Simulation summary

Σ11(332)[1-10] symmetric tilt GB in fcc Rh
functional: PBEsol + Landauer transport
remark: the same calculation in r2SCAN missed its lab check
RA product: 0.329 fΩ m²
electron reflection coefficient R (mean): 42.2 %
conductance per area from the Landauer formula: 1.283 ×10¹⁵ S/m²

the MnP-type NiSi(010) / 12.3 F atoms per nm² / MnP-type NiSi(010) junction, listed from the bottom up, close-packed rows parallel
functional: PBEsol + Landauer transport
remark: the same calculation in r2SCAN missed its lab check on sharp joins of pure metals; an idealized interface
RA product: 13.3 fΩ m²
electron reflection coefficient R (mean): 88.3 %
conductance per area from the Landauer formula: 0.06635 ×10¹⁵ S/m²

Σ27 (552)[1-10] symmetric tilt grain boundary in fcc Ir
functional: PBEsol + Landauer transport
remark: the same calculation in r2SCAN missed its lab check
RA product: 0.622 fΩ m²
electron reflection coefficient R (mean): 55.4 %
conductance per area from the Landauer formula: 0.8902 ×10¹⁵ S/m²

TaN (11-22) twin boundary (WC type)
functional: LAK + Landauer transport
remark: the same calculation in r2SCAN missed its lab check on pure metals' clean boundaries; sensitive to the cell, as the crystal has few channels
RA product: 66.2 fΩ m²
electron reflection coefficient R (mean): 61.5 %
conductance per area from the Landauer formula: 0.009293 ×10¹⁵ S/m²